Computed values

Task: estimate the r2SCAN+rVV10 with HSE06 band edges result for a substitutional strontium impurity at the aluminum site in cubic AlSb (F$\bar{4}$3m) (in the growth that favours it most, with chemical potentials relative to the elements of -2.3 eV for Sr and -0.42 eV for Al) (remark: not converged with the cell's size; not checked against measurements).
Answer: defect formation energy of the +1 charge state for E$_{F}$ at the valence band edge 2.41 eV, defect formation energy of the -1 charge state for E$_{F}$ at the valence band edge 3.34 eV and formation energy with the Fermi level at midgap 2.46 eV

Task: estimate the r2SCAN with HSE06 band edges result for a platinum interstitial defect in HfZrO$_{4}$ (Cmmm) (in the growth that favours it most, with chemical potentials relative to the elements of 0 eV for Pt) (remark: a lower state may be missing; an unsure finite-size correction; not checked against measurements).
Answer: defect formation energy of the +4 charge state for E$_{F}$ at the valence band edge -5.04 eV

Task: estimate the r2SCAN with HSE06 band edges result for a substitutional rhodium impurity at the aluminum site in cubic Ga$_{7}$AlAs$_{8}$ (F$\bar{4}$3m) (an ordered alloy, in the growth that favours it most, with chemical potentials relative to the elements of -1.3 eV for Rh and -1.03 eV for Al) (remark: the defect may not keep this charge in a larger cell; not checked against measurements).
Answer: defect formation energy of the -3 charge state for E$_{F}$ at the valence band edge 7.00 eV

Q: What does r2SCAN with HSE06 band edges give for a gold interstitial defect in cubic MgZn$_{7}$Se$_{8}$ (F$\bar{4}$3m) (an ordered alloy, in the growth that favours it most, with chemical potentials relative to the elements of 0 eV for Au) (remark: a lower state may be missing; not checked against measurements)?
A: The defect formation energy of the +1 charge state for E$_{F}$ at the valence band edge is 0.66 eV, the defect formation energy of the 0 charge state for E$_{F}$ at the valence band edge is 3.03 eV, the defect formation energy of the -1 charge state for E$_{F}$ at the valence band edge is 5.43 eV and the formation energy with the Fermi level at midgap is 1.90 eV.

Task: estimate the r2SCAN+rVV10 with HSE06 band edges result for a substitutional iodine impurity at the tellurium site in cubic Mg$_{3}$CdTe$_{4}$ (P$\bar{4}$3m) (an ordered alloy, in the growth that favours it most, with chemical potentials relative to the elements of -1.32 eV for I and -1.03 eV for Te) (remark: not checked against measurements).
Answer: defect formation energy of the +1 charge state for E$_{F}$ at the valence band edge -0.95 eV, defect formation energy of the -1 charge state for E$_{F}$ at the valence band edge 4.26 eV and formation energy with the Fermi level at midgap 0.43 eV

Q: What does r2SCAN+rVV10 with HSE06 band edges give for a gold interstitial defect in greenockite (CdS) (in the growth that favours it most, with chemical potentials relative to the elements of 0 eV for Au) (remark: a lower state may be missing; the defect may not keep this charge in a larger cell; not checked against measurements)?
A: The defect formation energy of the +2 charge state for E$_{F}$ at the valence band edge is 0.81 eV.

Q: What does HSE06 give for a magnesium interstitial defect in luzonite-type Ga$_{3}$AlAs$_{4}$ (an ordered alloy, with the pure elements as reservoirs) (remark: a lower state may be missing; the guest may have taken a host atom's site; not checked against measurements)?
A: The defect formation energy of the 0 charge state for E$_{F}$ at the valence band edge is 1.97 eV.

Q: What does r2SCAN with HSE06 band edges give for a molybdenum interstitial defect in rhombohedral BaTiO$_{3}$ (in the growth that favours it most, with chemical potentials relative to the elements of 0 eV for Mo) (remark: a lower state may be missing; an unsure finite-size correction; the guest may have taken a host atom's site; not checked against measurements)?
A: The defect formation energy of the +6 charge state for E$_{F}$ at the valence band edge is -9.44 eV, the defect formation energy of the +5 charge state for E$_{F}$ at the valence band edge is -7.34 eV, the defect formation energy of the +4 charge state for E$_{F}$ at the valence band edge is -5.00 eV and the formation energy with the Fermi level at midgap is 2.44 eV.

Q: What does r2SCAN with HSE06 band edges give for a nitrogen interstitial defect in cubic Ga$_{3}$AlP$_{4}$ (P$\bar{4}$3m) (an ordered alloy, in the growth that favours it most, with chemical potentials relative to the elements of -1.76 eV for N) (remark: a lower state may be missing; the defect may not keep this charge in a larger cell; not checked against measurements)?
A: The defect formation energy of the +3 charge state for E$_{F}$ at the valence band edge is 4.04 eV.

Task: estimate the r2SCAN+rVV10 with HSE06 band edges + a hydrogenic model with r2SCAN's band mass result for a substitutional hafnium impurity at the lead site in clausthalite (PbSe) (in the growth that favours it most, with chemical potentials relative to the elements of -1.96 eV for Hf and 0 eV for Pb) (remark: not checked against measurements).
Answer: defect formation energy of the +1 charge state for E$_{F}$ at the valence band edge -0.19 eV and defect formation energy of the 0 charge state for E$_{F}$ at the valence band edge 0.53 eV

Q: What does r2SCAN with HSE06 band edges give for interstitial Li in Zn4SeS3 (P-43m) (an ordered alloy, in the growth that favours it most, with chemical potentials relative to the elements of -1.29 eV for Li) (remark: a lower state may be missing; not checked against measurements)?
A: The defect formation energy of the +1 charge state for E$_{F}$ at the valence band edge is -1.08 eV, the defect formation energy of the -1 charge state for E$_{F}$ at the valence band edge is 5.44 eV and the formation energy with the Fermi level at midgap is 0.43 eV.

Task: estimate the r2SCAN with HSE06 band edges result for a titanium interstitial defect in cubic Sc$_{2}$O$_{3}$ (Ia$\bar{3}$) (in the growth that favours it most, with chemical potentials relative to the elements of 0 eV for Ti) (remark: a lower state may be missing; not checked against measurements).
Answer: defect formation energy of the +2 charge state for E$_{F}$ at the valence band edge -5.11 eV, defect formation energy of the +1 charge state for E$_{F}$ at the valence band edge -1.05 eV, defect formation energy of the 0 charge state for E$_{F}$ at the valence band edge 3.55 eV, defect formation energy of the -1 charge state for E$_{F}$ at the valence band edge 8.69 eV and defect formation energy of the -2 charge state for E$_{F}$ at the valence band edge 14.22 eV